c-BN, Cr_B, total magnetization (μB): 2 for q = +1, 3 for q = 0 / HISS (remark: such values missed their lab check) / luminescence band width at 0 K for capture of a hole by the defect with charge 0: 0.58 eV
aqueous [TaO(C6H4NO2)(OH)3]⁻, distorted octahedral, singlet, ligand bound by 1 carboxyl O and 1 ring N; ligand, in any protonation state: picolinate / B3LYP-D4/C-PCM with no outer waters / largest harmonic vibrational wave number ν̃: 3830 cm⁻¹
gaseous GaH(OiPr), name: hydrido(isopropoxo)gallium / G0W0@ωB97X-D3(BJ)//ωB97X-D3(BJ) (remark: not checked against measurements) / ionisation energy of occupied level 13, counted from the highest, degenerate levels grouped: 15.8 eV / ionisation energy of occupied level 14, counted from the highest, degenerate levels grouped: 16.1 eV / ionisation energy of occupied level 15, counted from the highest, degenerate levels grouped: 19.4 eV / ionisation energy of occupied level 16, counted from the highest, degenerate levels grouped: 22.6 eV / ionisation energy of occupied level 17, counted from the highest, degenerate levels grouped: 24.4 eV / ionisation energy of occupied level 18, counted from the highest, degenerate levels grouped: 26.3 eV
wurtzite AlN, Ru_Al, net charge -1, S = 1 spin state, roughly trigonal (C_3v) / PBEsol on HSE06 geometries (remark: the ground state is unsure) / total net spin on aluminum atoms: 0.19 electrons / total net spin on nitrogen atoms: 0.50 electrons / total net spin on ruthenium atoms: 1.30 electrons
In-Zn-O in the amorphous phase (In:Zn at. ratio 5:1), In atom (bonded to 5 O; 2.82 Å from the defect) at interstitial H (charge +1; as a hydroxyl; nearest metals In at 2.6 Å, In at 2.6 Å, In at 2.6 Å, In at 2.8 Å and In at 3.4 Å) / r2SCAN (remark: not checked against measurements; a learned potential made the glass; without the cell's charged background, about 0.2 eV higher per unit of positive charge; with the core hole its sign may differ) / initial-state ΔBE(In 1s) vs. the In mean in the defect-free film: -0.19 eV / change in the atom's initial-state In 1s binding energy on introducing the defect: 0.03 eV
monoclinic InGaZnO4 in No. 10, Zn_Ga-N_O pair, cation-ordered structure, O site coordinated by 2 Ga + 2 Zn, average distance 1.99 Å, total magnetic moment 2 μB for q = 0 and 1 μB for q = -1, metastable configuration for q = -1 / DD-r²SCAN (remark: one charge is never the lowest (negative U); the pair isn't bound at some charges; from an extrapolated curve; such barriers missed their lab check, and real ones can be far lower) / ΔEb for hole capture, q = -1 (classical, from potential energy curves along the configuration coordinate): 0.45 eV
α-AlF3(01-12) at its fivefold-coordinated site, ligand transfer F* + BBr3 → Br* + BFBr2, which hands Br to a top Al atom (originally bonded to 5 F), 1.92 nm^2 surface supercell / r²SCAN+rVV10 (remark: not checked against measurements; the ligand ends on another atom) / ΔEr from the lowest-energy bound state found to the separated products: 1.30 eV
Ga-Zn-O in the amorphous phase (Ga:Zn at. ratio 1:5), Zn atom (bonded to 4 O; 2.57 Å from the defect) at interstitial H (charge +1; as a hydroxyl; nearest metals Zn at 2.3 Å, Zn at 2.3 Å, Zn at 2.4 Å, Zn at 2.6 Å and Zn at 2.9 Å) / LAK on r²SCAN geometries (remark: such values missed their lab check; a learned potential made the glass) / QCC C_Q for Zn-67: 13.2 MHz
interstitial O near the interface of HfO2/SiO2 on Si(001), 2.0 Å into the amorphous SiO2 from interface 2, the first interface of SiO2 with HfO2, bonded to 2 Hf + 1 Si at charge -2, Fermi level at the VBM of Si, against O2 molecules / HSE06 (remark: one site in one model; the defect moves or rebonds away from this site; not checked against measurements) / formation energy (q = -2): -1.90 eV
In-Ga-O in the amorphous phase (In:Ga at. ratio 1:5), Ga atom (bonded to 5 O at 1.84 to 2.08 Å), melt-quench model no. 7, without defects / HSE06 on r²SCAN geometries (remark: such values missed their lab check; a learned potential made the glass; the sign means little, as η is near 1) / quadrupole interaction constant C_Q of the ⁷¹Ga nucleus: -22.4 MHz
2H-MoSe2, Ba_Mo, best-case growth conditions for incorporation, μ_Ba = -4.64 eV and μ_Mo = -1.99 eV with the elemental standard states as zero / r²SCAN+rVV10 with HSE06 band edges (remark: not converged with the cell's size; not checked against measurements) / formation energy at the VBM for charge state 0: 7.65 eV
clean bixbyite Y2O3(111) surface, Br atom (bonded to 3 Y of the surface) of reacted HBr (split into Br (on Y) and H (on O)), 0.52 nm⁻² coverage / PBEsol ΔSCF on r²SCAN+rVV10 geometries (remark: not checked against measurements; other products may be lower) / Br 3d5/2 binding energy minus that of Br bonded to H in gaseous HBr: -3.58 eV
the reaction Ni(tmeda)Cl2* + AlI3* → Ni(tmeda)Cl* + AlClI3* on Al-terminated Ni2Al3(10-11), tmeda: tetramethylethylenediamine / RPBE//rev-vdW-DF2 (remark: further bonds break past the saddle) / barrier height from the separately adsorbed reactants: 0.53 eV
α-cristobalite SiO2(101) with 4.9 single silanols per nm², reaction O-AlMe(OiPr)* + OH → O-Al(OH)(OiPr)* + Me (ligand's substitution by a radical; following O-H* + AlMe2(OiPr) → O-AlMe(OiPr)* + CH4; the grafted Al is bonded to one O and one OH of the surface), 1.63 nm² cell / r²SCAN+rVV10 / d(Al-O) of the new bond, product: 1.70 Å
monoclinic HfO2 in No. 14, Ta_Hf-Sn_Hf pair, total magnetic moment 0 μB for q = +1 and 1 μB for q = 0, metastable configuration at q = 0 / r2SCAN (remark: one charge is never the lowest (negative U); this method missed its lab check) / charge-state transition level (+1/0) referenced to the VBM: 3.77 eV / charge-state transition level (+1/0) under the CBM: 0.82 eV
aqueous cleavage of the Si-O bond of SiH(CH3)2-OSiH3 (a cluster model of a silylated oxide or low-k film) by acid hydrolysis with H3O⁺, 3 additional explicit H₂O, etchant at 1 mol L⁻¹, associative reaction path / ωB97M-V/SMD//B3LYP-D4 (remark: this method missed its lab check; probably too high, as the hydronium must stay beside the bond) / Eel(reactant complex) − Eel(separated reactants): -25.3 kJ/mol / electronic energy of the first transition structure (Si–O formation accompanied by 2 H transfers) measured from the reactants at infinite separation: 21.5 kJ/mol / electronic energy change on forming the intermediate adduct from the isolated reactants: 14.8 kJ/mol / electronic energy of TS2 (Si-O bond cleavage) relative to the separated reactants: 17.3 kJ/mol / ΔEel(separated reactants → product complex): -14.0 kJ/mol
isolated Sb adatom on Ir(111) / transition-state theory on r²SCAN+rVV10 (remark: this method missed its lab check on barriers) / k_hop per path along the easiest direction (T = 25 °C): 5.7e+06 s⁻¹ / k_hop per path along the easiest direction (T = 100 °C): 7.6e+07 s⁻¹ / k_hop per path along the easiest direction (T = 250 °C): 1.4e+09 s⁻¹ / k_hop per path along the easiest direction (T = 400 °C): 7.4e+09 s⁻¹
hydroxyl-covered (0001) face of alpha-Al2O3 bearing 15.3 bridged OH groups per square nanometre, Cl atom (bonded to 2 Al; accepting an H bond from O) of intact adsorbed Al2Cl6, 0.73 nm⁻² coverage / HSE06 ΔSCF on r²SCAN+rVV10 geometries (remark: its lab check passed, but had no case like this; partly dissociated, with a bond stretched by over 18%) / BE(Cl 2p3/2) relative to E_vac of the surface prior to adsorption (single-line experimental calibration): 203.12 eV
ZrO2(-111) (monoclinic, hydroxylated, bridging OH at 4.5 nm⁻²), surface Zr atom (bonded to 6 O, and to O of the adsorbate; 1.6 Å below the adsorbate-free surface's top heavy atom) beside intact adsorbed MeCHO, 0.75 nm⁻² coverage / PBEsol ΔSCF on r²SCAN+rVV10 geometries (remark: its lab check passed, but had no case like this; a bond of the surface opens; less sure for a transition metal in a compound) / binding energy offset of the zirconium 3d5/2 photoemission peak from the substrate's own peak: -0.04 eV
In-Ga-O in the amorphous phase (In:Ga at. ratio 2:1), Ga atom (bonded to 5 O; 3.97 Å from the defect) at an O vacancy holding one H (charge +1; as H on metal; the missing O was bonded to 2 In and 2 Ga; nearest metals Ga at 1.8 Å, In at 2.2 Å, Ga at 2.3 Å, In at 2.4 Å and Ga at 3.4 Å) / HSE06 on r²SCAN geometries (remark: such values missed their lab check; a learned potential made the glass; the structure isn't a minimum in HSE06) / quadrupole interaction constant C_Q of the ⁷¹Ga nucleus: 13.1 MHz
TiC in Fm-3m, interstitial N, most stable site, N taken from NH3 with release of H2 / PBEsol on rescaled r²SCAN geometries (remark: not checked against measurements; the lowest interstitial has a host atom off its site, which may take a high barrier to reach; in the undisturbed crystal it would dissolve less, bind to vacancies much more strongly and perhaps move faster) / dissolution energy neglecting zero-point vibrations: 1.92 eV / solution energy with zero-point vibrational energy (ZPVE) evaluated at the r2SCAN level: 1.51 eV
orthorhombic YSi in No. 63, site-exchange disorder, long-range order parameter S = 0.75, with 1 fully ordered and 0 fully disordered / PBEsol (remark: the lattice partly rebuilt itself on relaxing; a cell changed shape, which a film might not allow) / density of states at the Fermi level: 0.63 states/(eV atom) / total energy per atom referenced to the perfect lattice: 0.271 eV per atom
gaseous Ru(cod)(CO), name: carbonyl(1,5-cyclooctadiene)ruthenium / binary-encounter-Bethe (BEB) theory on G0W0 levels//ωB97X-D3(BJ) (remark: not checked against measurements) / Maxwellian EII rate coefficient at kT_e = 2 eV: 2.2e-15 m³/s / Maxwellian EII rate coefficient at kT_e = 3 eV: 1.2e-14 m³/s / Maxwellian EII rate coefficient at kT_e = 5 eV: 5.9e-14 m³/s / Maxwellian EII rate coefficient at kT_e = 10 eV: 2.6e-13 m³/s
the second intermediate in the aqueous cleavage of the Si-N bond of Si(OSiH3)(NH2)2-NHSiH3 (a cluster model of silicon oxynitride) by HO2⁻ (keeping its O-O bond), 3 further explicit waters, etchant at 1 mol/L, associative path; at this point: adduct / ωB97M-V/SMD//B3LYP-D4 / Wiberg bond order (WBO) of the silicon–nitrogen bond to the leaving group: 0.36 / q_IAO(central Si): 1.73 e / leaving-nitrogen IAO charge: -0.97 e